Q: What does DFT-HSE06 give for a pair made of Ca on the Ga site and Li on the Ga site (Ca_Ga–Li_Ga) in β-gallia (C2/m, monoclinic) (charge -2, spin 1/2, on the Ga site with 4 O at a mean 1.84 Å and the Ga site with 6 O at a mean 2.00 Å, about C1 symmetry, nucleus: Li with 4 O at 1.84 to 1.95 Å, part of the defect, 1.95 Å from the atom with the most spin)?
A: The A(⁷Li) principal value (smallest in magnitude) is 4.73 MHz, the ⁷Li principal hyperfine coupling constant of intermediate magnitude is -5.01 MHz and the A(⁷Li) principal value (largest in magnitude) is -5.68 MHz.

Task: estimate the DFT-HSE06 result for a pair made of Li on the Zn site and Li on the Zn site (Li_Zn–Li_Zn) in B4 zinc(II) oxide (charge -1, spin 1/2, about C1 symmetry, nucleus: Li with 3 O at 1.88 to 1.90 Å, part of the defect, 2.49 Å from the atom with the most spin).
Answer: A(⁷Li) principal value (smallest in magnitude) 1.53 MHz, ⁷Li principal hyperfine coupling constant of intermediate magnitude -5.10 MHz and A(⁷Li) principal value (largest in magnitude) -5.12 MHz

Q: What does DFT-HSE06 give for a pair made of Li on the Al site and a H interstitial defect (Li_Al–H_i) in wurtzite aluminum nitride (charge 0, spin 1/2, about Cs symmetry, nucleus: Li with 1 H at 1.83 Å, 4 N at 1.88 to 2.26 Å and 3 Al at 2.50 to 2.62 Å, part of the defect, 2.1 Å from the atom with the most spin)?
A: The A(⁷Li) principal value (smallest in magnitude) is -2.53 MHz, the ⁷Li principal hyperfine coupling constant of intermediate magnitude is -2.99 MHz and the A(⁷Li) principal value (largest in magnitude) is 9.68 MHz.